6H-silicon carbide (11-20) surface (P6$_3$mc, no. 186), atoms: as cut, against: water
functional: HSE06, as a correction to r²SCAN+rVV10
ionisation energy by HSE06: 6.21 eV
electron affinity by HSE06: 3.30 eV
lab value: SiC (6H, P63mc): electron affinity = 3.45 eV; SiC (cubic, F-43m): ionisation energy = 7 eV (photoemission threshold)

BaSrTa2O4N2 (Cmc21), (010) surface
functional: HSE06, as a correction to r²SCAN+rVV10
ionisation energy by HSE06: 2.72 eV
electron affinity by HSE06: 0.95 eV

monoclinic FrLiAl$_4$Sb$_2$Te$_4$ (0 0 1) surface (C2, no. 5)
functional: HSE06, as a correction to r²SCAN+rVV10
ionisation energy by HSE06: 4.41 eV
electron affinity by HSE06: 2.29 eV

SnTeO4F2 (P-421m), (001) surface, against: GaN
functional: HSE06, as a correction to r²SCAN+rVV10
ionisation energy by HSE06: 10.45 eV
electron affinity by HSE06: 7.07 eV

Cs2LiCuTe2 (P-4m2), (001) surface
functional: HSE06, as a correction to r²SCAN+rVV10
ionisation energy by HSE06: 1.97 eV
electron affinity by HSE06 at the most stable face: 0.07 eV

tetragonal InPS$_4$ (1 0 0) surface (I-4, no. 82)
functional: HSE06, as a correction to r²SCAN
ionisation energy by HSE06: 7.13 eV
electron affinity by HSE06: 3.63 eV

monoclinic Cu$_2$HgSiTe$_3$S (1 1 -2) surface (Cm, no. 8)
functional: HSE06, as a correction to r²SCAN+rVV10
ionisation energy by HSE06: 5.18 eV
electron affinity by HSE06 at the most stable face: 4.28 eV

monoclinic Tb$_2$GaAlO$_6$ (1 0 0) surface (P2$_1$/c, no. 14), against: GaN
functional: HSE06, as a correction to r²SCAN
remark: 4f levels left out
ionisation energy by HSE06: 7.53 eV
electron affinity by HSE06: 0.66 eV

monoclinic CuNb$_2$F$_{14}$ (0 0 1) surface (C2, no. 5)
functional: HSE06, as a correction to r²SCAN+rVV10
ionisation energy by HSE06: 11.56 eV
electron affinity by HSE06 at the most stable face: 9.07 eV

orthorhombic AlTi$_4$Ge$_2$AsO$_{16}$ (0 0 1) surface (Pmma, no. 51)
functional: HSE06, as a correction to r²SCAN+rVV10
ionisation energy by HSE06: 8.75 eV
electron affinity by HSE06 at the most stable face: 5.96 eV

orthorhombic BaMoO$_4$ (barium molybdate) (Pnma, no. 62), (2 1 0) slab, against: GaAs
functional: HSE06, as a correction to r²SCAN+U
remark: the crystal distorts in a learned potential
ionisation energy by HSE06: 8.82 eV
electron affinity by HSE06: 2.92 eV

trigonal LiBiF$_6$ (lithium hexafluorobismuthate) (P-3, no. 147), (0001) slab
functional: HSE06, as a correction to r²SCAN+rVV10
remark: about 1.0 eV less on a face of like energy
ionisation energy by HSE06: 12.14 eV
electron affinity by HSE06 at the most stable face: 9.55 eV

monoclinic In$_5$O$_5$(OH)Cl$_4$ (0 0 1) surface (P2$_1$/m, no. 11)
functional: HSE06, as a correction to r²SCAN+rVV10
ionisation energy by HSE06: 8.89 eV
electron affinity by HSE06: 6.90 eV

monoclinic GaTi$_2$VO$_8$ (0 1 0) surface (Pc, no. 7)
functional: HSE06, as a correction to r²SCAN+rVV10
ionisation energy by HSE06: 9.31 eV

ZnMo2O4 (C2/c), (100) surface, against: water
functional: HSE06, as a correction to r²SCAN+U
ionisation energy by HSE06: 4.18 eV
electron affinity by HSE06: 2.28 eV

orthorhombic Sr$_2$Ni$_2$ScO$_4$Cl$_2$F (0 1 0) surface (Cmcm, no. 63), against: Si
functional: HSE06, as a correction to r²SCAN+rVV10
ionisation energy by HSE06: 5.75 eV
electron affinity by HSE06: 1.43 eV

monoclinic Ca$_2$ErTaO$_6$ (0 1 0) surface (Pc, no. 7), against: GaAs
functional: HSE06, as a correction to r²SCAN
remark: 4f levels left out
ionisation energy by HSE06: 7.18 eV
electron affinity by HSE06: 1.04 eV

trigonal Bi$_2$Mn(TeO$_6$)(SeO$_4$)$_2$ (0001) surface (P-31c, no. 163)
functional: HSE06, as a correction to r²SCAN+rVV10
ionisation energy by HSE06: 10.31 eV
electron affinity by HSE06 at the most stable face: 7.22 eV

monoclinic BaMo$_2$O$_5$F$_4$ (0 0 1) surface (P2$_1$, no. 4)
functional: HSE06, as a correction to r²SCAN+rVV10
ionisation energy by HSE06: 9.17 eV
electron affinity by HSE06 at the most stable face: 5.40 eV

CsRbLiGaAs2 (Pbcm), (100) surface
functional: HSE06, as a correction to r²SCAN+rVV10
remark: about 0.5 eV more on a face of like energy
ionisation energy by HSE06: 1.48 eV
electron affinity by HSE06 at the most stable face: -0.27 eV

triclinic MgMo$_3$F$_{20}$ (0 2 1) surface (P-1, no. 2)
functional: HSE06, as a correction to r²SCAN+U+rVV10
remark: about 0.8 eV more on a face of like energy
ionisation energy by HSE06: 10.86 eV
electron affinity by HSE06 at the most stable face: 7.01 eV

monoclinic Te$_2$O$_5$ (ditellurium pentoxide) (P2$_1$, no. 4), (0 0 1) slab
functional: HSE06, as a correction to r²SCAN+rVV10
ionisation energy by HSE06: 8.21 eV
electron affinity by HSE06 at the most stable face: 4.92 eV

pyrochlore lanthanum hafnate (2 1 1) surface (Fd-3m, no. 227), against: GaAs
functional: HSE06, as a correction to r²SCAN
remark: a learned potential puts a cut that couldn't be used 0.46 J/m² lower
ionisation energy by HSE06: 6.34 eV
electron affinity by HSE06: 0.34 eV

MoSe2 (P-6m2), (0001) surface, against: water
functional: HSE06, as a correction to r²SCAN+rVV10
ionisation energy by HSE06: 5.54 eV
electron affinity by HSE06: 3.88 eV

triclinic U$_2$ZrO$_4$Cl$_8$ (0 0 1) surface (P-1, no. 2)
functional: HSE06, as a correction to r²SCAN
ionisation energy by HSE06: 8.39 eV
electron affinity by HSE06: 5.55 eV

monoclinic Bi$_5$InO$_6$(NO$_3$)$_4$F$_2$ (0 0 1) surface (P2, no. 3), atoms: as cut
functional: HSE06, as a correction to r²SCAN+rVV10
ionisation energy by HSE06: 9.14 eV
electron affinity by HSE06: 5.30 eV

tetragonal K$_2$Ba$_3$Hf$_2$O$_5$ClF$_5$ (0 0 1) surface (P4/nmm, no. 129), against: CdTe
functional: HSE06, as a correction to r²SCAN
ionisation energy by HSE06: 5.83 eV
electron affinity by HSE06: 0.74 eV

trigonal Rb$_3$K(TeO$_3$)$_2$ (0001) surface (P-3, no. 147), against: Si
functional: HSE06, as a correction to r²SCAN+rVV10
remark: about 0.4 eV more on a face of like energy
ionisation energy by HSE06: 4.73 eV
electron affinity by HSE06: -0.05 eV

orthorhombic Li$_2$NiTeO$_6$ (1 0 0) surface (Pnn2, no. 34)
functional: HSE06, as a correction to r²SCAN+rVV10
ionisation energy by HSE06: 8.61 eV
electron affinity by HSE06: 5.87 eV

ZnTcO3F3 (Pmn21), (110) surface
functional: HSE06, as a correction to r²SCAN+rVV10
ionisation energy by HSE06: 9.76 eV
electron affinity by HSE06 at the most stable face: 5.83 eV

orthorhombic Rb$_2$LiAlAs$_2$ (1 2 0) surface (Pmmn, no. 59)
functional: HSE06, as a correction to r²SCAN+rVV10
remark: about 0.5 eV less on a face of like energy; a learned potential puts a cut that couldn't be used 0.06 J/m² lower
ionisation energy by HSE06: 3.11 eV
electron affinity by HSE06 at the most stable face: 2.06 eV

CuNbF8 (C2/m), (001) surface
functional: HSE06, with the vacuum from r²SCAN+rVV10
ionisation energy by HSE06: 11.78 eV
electron affinity by HSE06 at the most stable face: 7.94 eV